Calculated properties

IrPtNi<sub>3</sub>Al<sub>5</sub> (P4mm), (001) plane strained biaxially by +1.2%; HSE06 hybrid DFT; near-Fermi-level density of states (DOS, window half-width ≈ 0.2 eV): 0.240 states/eV per atom
ZnGa2SnN4 (Pm); r2SCAN meta-GGA; lattice parameter a: 5.356 angstrom; cell parameter along the b axis: 3.287 angstrom; unit-cell parameter c: 5.668 angstrom; volumetric mass density: 6.316 g/cc; avg. NN distance r<sub>NN</sub>: 1.964 angstrom; conventional-cell β: 90.02 °
Ga3Al5N8 (Pm), Pm order with 58% unlike pairs; r2SCAN+D3(BJ); calculated E<sub>g</sub>: 4.0 eV
RuIn3 (P42/mnm), -0.8% uniaxial strain along [100]; MACE-MPA-0 (machine-learned potential); strain energy E<sub>s</sub>: 0.533 meV atom⁻¹; uniaxial stress (+ tensile, − compressive): -0.932 GPa
ZrTi2N3 (I4/mmm), -2.25% uniaxial strain along [110]; DFT (PBEsol); volume: 10 Å³/atom
Cd<sub>3</sub>Pb<sub>2</sub>Se<sub>4</sub>Te (R3m); r2SCAN meta-GGA (remark: doubtful); effective mass of electrons: 0.24 m_0
SiNbO4 (I-4m2); EV93; near-Fermi-level density of states (DOS, window half-width ≈ 0.2 eV): 0.583 states/eV per atom
wurtzite CdSe (P6<sub>3</sub>mc), applied [0001]–[11-20] shear of +4.5%; LAK; m<sub>h</sub>* (harmonic average over directions): 0.332 m_0; strain energy E<sub>s</sub>: 2.622 meV atom⁻¹; tangential stress: 0.610 GPa; vs observed: unstrained CdSe (P63mc): hole mass 0.6 m_e
Sc<sub>4</sub>ZrFe<sub>5</sub> (P4/mmm), under 6 GPa; WC (remark: doubtful); spin polarization P close to the Fermi level: -57.51 %
Cr<sub>3</sub>Pt<sub>4</sub>Cu (P4/mmm); MVS (remark: not the ground state); near-Fermi-level density of states (DOS, window half-width ≈ 0.2 eV): 1.141 states/eV per atom; spin polarization P close to the Fermi level: 54.94 %
Mn<sub>3</sub>ZnSeTe<sub>3</sub> (P3m1); DFT (PBEsol); reflectance at 589 nm: 28.96 %; optical constant n at 589 nm: 3.308; imaginary refractive index (589 nm): 0.260; optical constant n at 193 nm: 1.723; imaginary refractive index (193 nm): 1.880
CoRh (P-3m1); DFT (PBEsol); magnetization M: 0.9 μ_B/atom